DFT results

Within PET-OMAD-S (machine-learned potential), Hf2TaC3 in C2/m is found to have an arithmetic mean of the Voigt and Reuss shear moduli of 173.6 GPa and an E_VRH of 425.2 GPa.
Within MACE-MPA-0 (machine-learned potential), ordered InP0.8As0.2 in I-4m2 is found to have an arithmetic mean of the Voigt and Reuss shear moduli of 26.93 GPa, an E_VRH of 71.08 GPa, an elastic stiffness constant C11 of 108.5 GPa, an elastic stiffness constant C12 of 34.71 GPa, an elastic stiffness constant C13 of 54.35 GPa and an elastic stiffness constant C33 of 87.47 GPa.
Ge2NBr in Pmn21 was studied in rVV10, where its arithmetic mean of the Voigt and Reuss shear moduli equals 17.70 GPa, its E_VRH equals 43.98 GPa and its VRH Poisson's ratio equals 0.242.
Within GFN1-xTB (tight binding), ordered Si0.5Ge0.2Sn0.3 in R3m is found to have an arithmetic mean of the Voigt and Reuss shear moduli of 26.56 GPa, an E_VRH of 70.45 GPa, an elastic stiffness constant C11 of 102.5 GPa, an elastic stiffness constant C12 of 47.98 GPa, an elastic stiffness constant C13 of 45.95 GPa and an elastic stiffness constant C33 of 126.0 GPa.
Ca4SnPbO8 in P2/m was studied in MACE-MPA-0 (machine-learned potential), where its arithmetic mean of the Voigt and Reuss shear moduli equals 55.43 GPa, its E_VRH equals 142.7 GPa, its maximum zone-centre phonon frequency ω_max of the modelled cell equals 557.2 cm⁻¹, its energy of mixing ΔE_mix (reference states: Ca2PbO4 and Ca2SnO4, both in space group Pbam) equals 3.441 meV atom⁻¹, its VRH Poisson's ratio equals 0.287 and its polycrystalline longitudinal sound velocity equals 5.954 km s⁻¹.
Within PET-OMat-S (machine-learned potential), TiSi4C5 in R3m is found to have an arithmetic mean of the Voigt and Reuss shear moduli of 112.8 GPa, an E_VRH of 283.2 GPa, an elastic stiffness constant C11 of 412.4 GPa, an elastic stiffness constant C12 of 99.08 GPa, an elastic stiffness constant C13 of 64.75 GPa and an elastic stiffness constant C33 of 451.7 GPa.
Within SevenNet-0 (machine-learned potential), Hf4C3N in Pm-3m is found to have an arithmetic mean of the Voigt and Reuss shear moduli of 143.6 GPa, an E_VRH of 363.2 GPa, an energy of mixing ΔE_mix (reference states: HfC and HfN, both in space group Fm-3m) of -39.44 meV atom⁻¹, a VRH Poisson's ratio of 0.265, a polycrystalline longitudinal sound velocity of 5.909 km s⁻¹ and a vt (polycrystal) of 3.342 km s⁻¹.
ordered ZnSe0.5Te0.5 in P3m1 was studied in Stillinger-Weber (force field), where its arithmetic mean of the Voigt and Reuss shear moduli equals 32.72 GPa, its E_VRH equals 86.14 GPa, its elastic stiffness constant C11 equals 132.3 GPa, its elastic stiffness constant C12 equals 63.27 GPa, its elastic stiffness constant C13 equals 49.14 GPa and its elastic stiffness constant C33 equals 118.8 GPa.
Within SevenNet-0 (machine-learned potential), ordered ScTa0.5Nb0.5O4 in P2 is found to have an arithmetic mean of the Voigt and Reuss shear moduli of 60.66 GPa, an E_VRH of 162.1 GPa, a maximum zone-centre phonon frequency ω_max of the modelled cell of 781.5 cm⁻¹, an energy of mixing ΔE_mix (reference states: ScNbO4 and ScTaO4, both in space group P2/c) of -0.273 meV atom⁻¹, a VRH Poisson's ratio of 0.336 and a polycrystalline longitudinal sound velocity of 6.595 km s⁻¹.
Within MACE-MPA-0 (machine-learned potential), ordered Sn0.25Si0.75 in P3m1 is found to have an arithmetic mean of the Voigt and Reuss shear moduli of 31.96 GPa, an E_VRH of 83.18 GPa, an elastic stiffness constant C11 of 110.8 GPa, an elastic stiffness constant C12 of 51.48 GPa, an elastic stiffness constant C13 of 39.20 GPa and an elastic stiffness constant C33 of 149.1 GPa.
Within SevenNet-l3i5 (machine-learned potential), La2Cu2Cd in Cmmm is found to have an arithmetic mean of the Voigt and Reuss shear moduli of 13.43 GPa and an E_VRH of 37.09 GPa.
Within DFT-LDA, Sn3PbS4 in Pm-3m is found to have an arithmetic mean of the Voigt and Reuss shear moduli of 34.15 GPa, an E_VRH of 87.66 GPa, a VRH Poisson's ratio of 0.283, a polycrystalline longitudinal sound velocity of 4.308 km s⁻¹, a vt (polycrystal) of 2.369 km s⁻¹ and a θD^el of 274.1 K.
Within SevenNet-0 (machine-learned potential), SnPtS4 in Imma is found to have an arithmetic mean of the Voigt and Reuss shear moduli of 14.67 GPa and an E_VRH of 37.44 GPa.
Within PET-OMat-S (machine-learned potential), V3Mn3Sn2 in P-6m2 is found to have an arithmetic mean of the Voigt and Reuss shear moduli of 52.60 GPa, an E_VRH of 135.3 GPa, an elastic stiffness constant C11 of 162.7 GPa, an elastic stiffness constant C12 of 77.99 GPa, an elastic stiffness constant C13 of 60.34 GPa and an elastic stiffness constant C33 of 231.9 GPa.
Sn3Si4Ge7 in Cm was studied in MACE-MPA-0 (machine-learned potential), where its arithmetic mean of the Voigt and Reuss shear moduli equals 28.39 GPa and its E_VRH equals 73.81 GPa.
Ag6AsPS8 in Pm was studied in MACE-MPA-0 (machine-learned potential), where its arithmetic mean of the Voigt and Reuss shear moduli equals 12.26 GPa, its E_VRH equals 33.79 GPa, its maximum zone-centre phonon frequency ω_max of the modelled cell equals 459.7 cm⁻¹, its energy of mixing ΔE_mix (reference states: Ag3PS4 and Ag3AsS4, both in space group Pmn21) equals 0.348 meV atom⁻¹, its VRH Poisson's ratio equals 0.379 and its polycrystalline longitudinal sound velocity equals 3.697 km s⁻¹.
ordered W0.5Mo0.5TeSe in Pm was studied in PET-OMAD-S+D3(BJ) (machine-learned potential), where its arithmetic mean of the Voigt and Reuss shear moduli equals 46.40 GPa, its E_VRH equals 113.8 GPa, its maximum zone-centre phonon frequency ω_max of the modelled cell equals 323.2 cm⁻¹ and its VRH Poisson's ratio equals 0.226.
Within MACE-MPA-0 (machine-learned potential), HfZrTi2Si8 in Cm is found to have an arithmetic mean of the Voigt and Reuss shear moduli of 102.8 GPa, an E_VRH of 249.3 GPa, a maximum zone-centre phonon frequency ω_max of the modelled cell of 408.5 cm⁻¹, an energy of mixing ΔE_mix (reference states: HfTiSi4 and ZrTiSi4, both in space group Amm2) of 1.317 meV atom⁻¹, a VRH Poisson's ratio of 0.213 and a polycrystalline longitudinal sound velocity of 7.280 km s⁻¹.
Y4SbAsS3 in P-6m2 was studied in r2SCAN meta-GGA (remark: doubtful: differences from other cells or methods may come from unequal k-meshes, smearings or other settings), where its arithmetic mean of the Voigt and Reuss shear moduli equals 35.72 GPa, its E_VRH equals 90.99 GPa, its elastic stiffness constant C11 equals 116.1 GPa, its elastic stiffness constant C12 equals 53.89 GPa, its elastic stiffness constant C13 equals 34.15 GPa and its elastic stiffness constant C33 equals 127.0 GPa.
Within DFT (PBEsol), InGaAlAs3 in P3m1 is found to have an arithmetic mean of the Voigt and Reuss shear moduli of 34.43 GPa, an E_VRH of 87.91 GPa, an elastic stiffness constant C11 of 117.5 GPa, an elastic stiffness constant C12 of 42.65 GPa, an elastic stiffness constant C13 of 35.66 GPa and an elastic stiffness constant C33 of 127.4 GPa.
Sc4InN5 in R-3m was studied in PET-OMat-S (machine-learned potential), where its arithmetic mean of the Voigt and Reuss shear moduli equals 124.4 GPa, its E_VRH equals 305.3 GPa, its elastic stiffness constant C11 equals 376.7 GPa, its elastic stiffness constant C12 equals 100.3 GPa, its elastic stiffness constant C13 equals 88.25 GPa and its elastic stiffness constant C33 equals 372.0 GPa.
Li2NbBiO6 in R-3 was studied in MACE-MPA-0 (machine-learned potential), where its arithmetic mean of the Voigt and Reuss shear moduli equals 68.13 GPa, its E_VRH equals 171.6 GPa, its elastic stiffness constant C11 equals 208.9 GPa, its elastic stiffness constant C12 equals 65.15 GPa, its elastic stiffness constant C13 equals 82.05 GPa and its elastic stiffness constant C33 equals 192.0 GPa.
ScInN2 in P4/mmm was studied in DFT (PBEsol), where its arithmetic mean of the Voigt and Reuss shear moduli equals 120.3 GPa, its E_VRH equals 297.5 GPa, its elastic stiffness constant C11 equals 372.2 GPa, its elastic stiffness constant C12 equals 77.05 GPa, its elastic stiffness constant C13 equals 121.8 GPa and its elastic stiffness constant C33 equals 308.5 GPa.
Within SevenNet-0 (machine-learned potential), Ba2Ca2LiMg3Zn4 in Pm is found to have an arithmetic mean of the Voigt and Reuss shear moduli of 7.59 GPa, an E_VRH of 20.67 GPa, a maximum zone-centre phonon frequency ω_max of the modelled cell of 261.2 cm⁻¹ and an energy of mixing ΔE_mix (reference states: BaCaMg2Zn2 and BaCaLi2Zn2, both in space group Amm2) of -4.303 meV atom⁻¹.
Within PET-OMat-S (machine-learned potential), CuZnS4 in P21/c is found to have an arithmetic mean of the Voigt and Reuss shear moduli of 24.61 GPa and an E_VRH of 66.11 GPa.
Within DFT (PBE), ordered Al0.25In0.75P in P-43m is found to have an arithmetic mean of the Voigt and Reuss shear moduli of 34.87 GPa, an E_VRH of 88.96 GPa, an energy of mixing ΔE_mix (reference states: InP and AlP, both in space group F-43m) of 10.01 meV atom⁻¹, a VRH Poisson's ratio of 0.276, an empirical Vickers hardness estimate of 5.265 GPa and a polycrystalline longitudinal sound velocity of 5.209 km s⁻¹.
NbSiC2 in P63mc was studied in PET-OMAD-S (machine-learned potential), where its arithmetic mean of the Voigt and Reuss shear moduli equals 76.50 GPa, its E_VRH equals 202.8 GPa, its elastic stiffness constant C11 equals 327.3 GPa, its elastic stiffness constant C12 equals 116.3 GPa, its elastic stiffness constant C13 equals 118.0 GPa and its elastic stiffness constant C33 equals 392.9 GPa.
ordered In0.5Ga0.5As0.75Sb0.25 in R3m was studied in DFT (PBEsol), where its arithmetic mean of the Voigt and Reuss shear moduli equals 29.21 GPa, its E_VRH equals 74.79 GPa, its elastic stiffness constant C11 equals 99.85 GPa, its elastic stiffness constant C12 equals 37.77 GPa, its elastic stiffness constant C13 equals 30.87 GPa and its elastic stiffness constant C33 equals 112.5 GPa.
Within PET-OMat-S (machine-learned potential), Hf2Zr2WC5 in R-3m is found to have an arithmetic mean of the Voigt and Reuss shear moduli of 176.3 GPa, an E_VRH of 427.5 GPa, an elastic stiffness constant C11 of 478.5 GPa, an elastic stiffness constant C12 of 130.6 GPa, an elastic stiffness constant C13 of 138.8 GPa and an elastic stiffness constant C33 of 455.5 GPa.
Within PET-MAD-S 1.6+D3(BJ) (machine-learned potential), ordered Sb2S1.5Te1.5 in C2/m is found to have an arithmetic mean of the Voigt and Reuss shear moduli of 17.56 GPa, an E_VRH of 43.95 GPa and a VRH Poisson's ratio of 0.251.
Within DFT (PBE), InGa5P5As in P3m1 is found to have an arithmetic mean of the Voigt and Reuss shear moduli of 44.59 GPa, an E_VRH of 110.3 GPa, an elastic stiffness constant C11 of 135.7 GPa and an elastic stiffness constant C12 of 39.97 GPa.
ordered Hf0.6Zr0.4C in R-3m was studied in PET-MAD-S 1.6 (machine-learned potential), where its arithmetic mean of the Voigt and Reuss shear moduli equals 166.3 GPa, its E_VRH equals 395.9 GPa, its elastic stiffness constant C11 equals 428.1 GPa, its elastic stiffness constant C12 equals 97.75 GPa, its elastic stiffness constant C13 equals 112.9 GPa and its elastic stiffness constant C33 equals 411.6 GPa.